| crystal | system | theory | local moment μ_O (within atomic spheres, t = 5.41 fs) [Bohr magnetons] | local moment μ_O (within atomic spheres, t = 12.45 fs) [Bohr magnetons] | local moment μ_O (within atomic spheres, t = 21.87 fs) [Bohr magnetons] | local moment μ_O (within atomic spheres, t = 36.22 fs) [Bohr magnetons] | local moment μ_O (within atomic spheres, t = 57.03 fs) [Bohr magnetons] |
|---|---|---|---|---|---|---|---|
| surface obtained by adding 21.2 O atoms per nm² to bare W(110) | recoil ejection of O from the surface, kick along the outward normal to the O atom, which has 1 O-W bond to the surface and is outermost, 0.85 nm² cell at 0 K, one trajectory after a recoil of 9.18 eV | r2SCAN molecular dynamics | 0.00 | 0.94 | 1.19 | 1.34 | 1.43 |